r2SCAN+rVV10 run on Cs2KAu3Bi2 (space group R3m) finished: bulk modulus B = 19 GPa
GGA-PBE run on KTiH5 (space group P4/n) finished: magnetization M = 0.00 μB per atom
G0W0 from HSE06 run on K3Ag3Bi2 (space group R-3m), start: HSE06 finished: lowest direct QP gap from one-shot GW starting from HSE06 = 1.71 eV, minimum direct gap minus fundamental gap (G0W0 on HSE06) = 0.00 eV
r2SCAN+U run on Li4CoTiO6 (space group C2/m) finished: largest atomic magnetic moment = 0.97 μ_B, μ0M = 0.00 T, magnetic energy difference ΔE = E_other − EFM (lowest-energy other order) = -8 meV per magnetic atom
GGA-PBE run on KNaZnTe2 (space group C2/m) finished: mass density = 3.80 g cm⁻³, formation energy with respect to competing phases = 15 meV/atom, cohesive energy = 2.38 eV/atom
r²SCAN run on SrEuZr2O6 (space group Pmn2_1) finished: mean atomic volume = 13.8 Å3/atom
HSE run on CsLiIn (space group I-42m) finished: calculated lowest direct bandgap = 0.90 eV
r2SCAN+U run on Sr4CrRuTc2O12 (space group P4/m) finished: mean atomic volume = 12.1 Å3/atom